We ran hybrid DFT (HSE06) on CaNiSi [C2/m] and found that its calculated E_gap is 0.00 eV.
We ran hybrid DFT (HSE06) on K2PdBr5 [I4mm] and found that its calculated E_gap is 0.95 eV.
We ran DFT (r2SCAN) on MgPd8Te2 [C2/m] and found that its calculated E_gap is 0.00 eV.
When Rb3TlCr2O8 [P-3m1] is calculated with hybrid DFT (HSE06), the calculated E_gap is 3.68 eV.
We ran DFT (r2SCAN) on Nb5Rh4Pt [P4/mmm] and found that its calculated E_gap is 0.00 eV.
When Cu2MgRh4S8 [R-3m] is calculated with hybrid DFT (HSE06), the calculated E_gap is 0.97 eV.
When alpha-LiSiON is calculated with hybrid DFT (HSE06), the calculated E_gap is 7.14 eV.
When Mg2Pd3Ga2 [C2/m] is calculated with DFT (r2SCAN), the calculated E_gap is 0.00 eV.
In the lab, CaFe2O4 (orthorhombic, Pnma) shows a band gap of 1.9 eV. When CaFe2O4 [I41/amd] is calculated with hybrid DFT (HSE06), the calculated E_gap is 3.44 eV.
We ran hybrid DFT (HSE06) on Ba3MnUS6 [R-3c] and found that its calculated E_gap is 2.21 eV.
We ran DFT (r2SCAN) on TiMnGa [P63/mmc] and found that its calculated E_gap is 0.00 eV.
When VTeF2 [P2/c] is calculated with hybrid DFT (HSE06), the calculated E_gap is 0.00 eV.